Calculated properties

the aqueous cleavage of the Ga-O bond of Ga(OH)2(H2O)-OZn(OH)(H2O)2 (a cluster model of an oxide of In, Ga, Zn or Sn, such as IGZO or ITO) by acid hydrolysis with H3O⁺ (3 further explicit waters, etchant at 1 mol/L, hydrolysis) was studied in r2SCAN-D4/SMD//B3LYP-D4 (remark: this method missed its lab check; includes the metal's uptake of water; the metal may hold too few waters; forms with a further bridge, which can be much lower, were left out), where its G_rel of the reactant complex (RC) at 25 °C, with the infinitely separated reactants set to zero equals -59.2 kJ/mol, its free energy of the activated complex relative to the isolated reactants, new Ga-O bond forming as an old Ga-O bond breaks with H transfer, 25 °C equals 4.3 kJ/mol and its ΔG of the product complex vs. separated reactants (25 °C) equals -47.5 kJ/mol.
Within HSE06 hybrid DFT, the Se-Pt pair (Se_{Si}–Pt_{Si}) in diamond cubic elemental silicon (No. 227) (charge +1, spin 1/2, about C1 symmetry, nucleus: Pt with 3 Si at 2.32 to 2.34 Å and 1 Se at 2.52 Å, part of the defect and with the most spin) (remark: transition-metal guests' couplings missed their lab check; sensitive to the k-mesh; much of the isotropic part may be the PAW potential's error; rough, as it's sensitive to the k-mesh; the orbital term is left out, and may be large) is found to have an average of the three principal values of the ¹⁹⁵Pt hyperfine tensor of -301 MHz.
Within RPBE, Mg→Rh substitution (Mg in place of Rh) at the Σ3 (112)[1-10] symmetric tilt GB in CsCl-structure RhAl (one solute atom per 0.87 nm²) (remark: not checked against measurements) is found to have a solute segregation energy to the energetically preferred site from a substitutional site in bulk RhAl (negative if bound) of -1.03 eV.
Within r2SCAN+rVV10, the reaction O-InMe2* + MeOH → O-InMe(OMe)* + CH4 (co-reactant's ligand exchange; following O-H* + InMe3 → O-InMe2* + CH4; the grafted In is bonded to one O and one OH of the surface) on α-cristobalite SiO2(101) surface with 4.9 single silanol groups/nm² (1.63 nm² cell) is found to have a vacuum-aligned highest occupied eigenvalue of the initial slab of -6.59 eV, an E_LUMO of the slab vs. vacuum (before the step) of -1.40 eV and an outward dipole moment of the cell at the transition state relative to the unreacted surface of 0.22 e Å.